Computed values

* BaSrSbVO6 (space group Pm): DFT-PBEsol D(E) averaged from about 0.4 eV below to about 0.4 eV above EF 0.154 states/eV per atom, spin polarisation near the Fermi level 52.53 %, largest local magnetic moment (spin contribution) 0.402 Bohr magnetons
* CoAuSi2 (space group Pmn21): PET-OMat-S (machine-learned potential) lowest zone-center optical phonon frequency (negative if imaginary) 55.18 cm⁻¹
* R-phase FeBiO3, cobalt substitutional on iron (Co_{Fe}), 1-in-6 replacement: DFT-PBE cell parameter a 5.609 angstrom, lattice constant c 13.96 angstrom, average bond length at the dopant site (6 nearest neighbors) 2.058 angstrom, volume change per atom -0.719 %
* K2WCl6 (space group Fm-3m): DFT-PBE (remark: doubtful) D(E) averaged from about 0.4 eV below to about 0.4 eV above EF 0.775 states/eV per atom
* chalcopyrite GaAgS2, (110) surface, 6.1 Å thick: PBE+D3(BJ) E_vac − E_VBM 6.00 eV
* Ti3Al5 (space group Pmmm), Sn substituting for Al (site 1 of 4), 1 in 20: DFT-PBE D(E) averaged from about 0.4 eV below to about 0.4 eV above EF 0.583 states/eV per atom
* MoWS2Se2 (space group Pm), free-standing 2D crystal, 2L: DFT-PBE E_vac − E_VBM 5.19 eV
* Ti2ZrPb3O9 (space group Pm), bismuth substitutional on lead (Bi_{Pb}) (4-fold site), 1-in-6 replacement: DFT-PBEsol substitution energy 1.27 eV